Calculated properties

1. Si(100)-(2×1), with one Cl on each dimer atom, one impact of a neutral 25 eV Ne atom, incident along the normal, aimed at a point 0.1 Å from the highest Si atom, on a line that passes 0.75 Å from Cl 1.9 Å above the top and 0.10 Å from Si at the top, slab at 0 K, depths below the host's highest atom, negative above it: r2SCAN molecular dynamics (remark: one trajectory, not a mean) kinetic energy of the projectile (at 0.8 fs) 24.99 eV, kinetic energy of the projectile (at 5 fs) 24.86 eV, kinetic energy of the projectile (at 9.3 fs) 23.32 eV, kinetic energy of the projectile (at 13.9 fs) 14.60 eV, kinetic energy of the projectile (at 16.3 fs) 9.46 eV, kinetic energy of the projectile (at 20.5 fs) 8.60 eV
2. cubic OsSi [Pm3̄m], freestanding [110]-oriented nanowire, 0.56 nm in diameter,, 8 atoms per repeat, as Os4Si4, 300 K, current along the wire: RPBE on rescaled r2SCAN geometries (remark: not checked against measurements) ballistic conductance 2.63 G₀, ballistic conductance per cross-sectional area 0.816 ×10¹⁵ S/m², ratio to the bulk's ballistic conductance per area 1.70, ratio to the bulk's conductivity (at the same constant relaxation time) 0.728, share of the ballistic conductance in the majority spin channel 41 %
3. a-In–Ga–Zn–O with cation ratio In:Ga:Zn = 5:1:6, O atom (bonded to 4 In; 2.96 Å from the defect) at an O vacancy holding one H (charge +1; as H on metal; the missing O was bonded to 3 In; nearest metals In at 2.1 Å, In at 2.3 Å, In at 2.5 Å, Zn at 3.4 Å and In at 3.5 Å): LAK on r2SCAN geometries (remark: such values missed their lab check; a learned potential made the glass) quadrupole coupling C_Q of ¹⁷O 3.01 MHz
4. gas-phase silylation Cu(dmap)2 + SiHCl3 → Cu(SiCl3)(dmap) + Hdmap, Hdmap: 1-dimethylamino-2-propanol, dmap: 1-dimethylamino-2-propoxide: r2SCAN-D4//ωB97X-D3(BJ) (remark: not checked against measurements) transition-state enthalpy at 298 K (relative to the separated reactants, doublet path, step 1 of 2) 11.0 kJ/mol
5. amorphous InGaZnO4 with 6.9 OH per nm², band of the bend of OH bonded to two Zn (mixed with the W-F stretch of F bonded to W; the lower in wavenumber of 2 such; one mode per cell) at the reacting site before the step O-H* + O-WF5* → (O)2WF4* + HF (earlier: WF6 binds at O-H and loses F as HF), 1.2 nm² cell: rev-vdW-DF2 (remark: not checked against measurements; one small patch, and a learned potential made the glass) infrared intensity (per cell, field normal to the surface) 22 km/mol
6. a shorted capacitor of polar (Pca21) HfO2 (001) between W(110) electrodes, 10 cation planes thick, bcc W strained to fit the film, abrupt single-domain model, polarization counted from cubic fluorite: r2SCAN+rVV10 (remark: not checked against measurements) out-of-plane electric field in the film (negative if it opposes the polarization) 2.1 MV/cm
7. gas-phase dissociative electron attachment e⁻ + NbCl4(NHtBu) → NbCl3(NHtBu) + Cl⁻: PBE0-D3(BJ)//ωB97X-D3(BJ) (remark: not checked against measurements) thermochemical threshold energy at 0 K -0.58 eV
8. AlN:Ca,Si (16.7 and 16.7 cat%, respectively), layered hexagonal structure with the layers fixed flat, clamped to the wurtzite phase's (0001) plane at +2% biaxial strain, one quasi-random Al32Ca8Si8N48 cell: r²SCAN (remark: the same calculation in HSE06 missed its lab check) theoretical band gap (counting any defect levels) 2.93 eV
9. H transfer from CH₃CH₂OH* to dmap*, giving Hdmap* and CH₃CH₂O*, on Cu(111), Hdmap: 1-dimethylamino-2-propanol, dmap: 1-dimethylamino-2-propoxide: r2SCAN+rVV10//rev-vdW-DF2 (remark: not checked against measurements) reaction energy (each species adsorbed separately) 0.29 eV
10. α-Al₂O₃ [R3̄c], Pd_Al, charge -1, spin 1, about C3 symmetry, nucleus: Al with 6 O at 1.79 to 2.01 Å, 3.22 Å from the atom with the most spin, mean of 3 alike: r2SCAN on HSE06 geometries quadrupole coupling eQVzz/h of ²⁷Al -4.83 MHz, net spin on the atom (in its Voronoi cell) 0.001 electrons
11. the reaction OH* → H* + O* on Ir(211) precovered with 9.1 O per nm², 1.09 nm² cell: rev-vdW-DF2 (remark: this method missed its lab check on clean surfaces' barriers; the layer rearranges into a higher form than its reference, and a lower one may exist; the layer has a lower arrangement that the search missed; the search may have missed a lower arrangement of the layer) activation barrier from the adsorbed reactant 1.28 eV
12. monoclinic HfO₂ [P2₁/c], (Sn_Hf–Cuᵢ) defect complex, charge +2, spin 1/2, about C1 symmetry, nucleus: O with 1 Cu at 1.91 Å and 3 Hf at 2.15 to 2.21 Å, 1.91 Å from the atom with the most spin: PBEsol on HSE06 geometries isotropic ¹⁷O hyperfine coupling a -33.9 MHz, axial ¹⁷O hyperfine coupling b (A∥ = a + 2b) -18.9 MHz, quadrupole coupling eQVzz/h of ¹⁷O -3.66 MHz, net spin on the atom (in its Voronoi cell) 0.113 electrons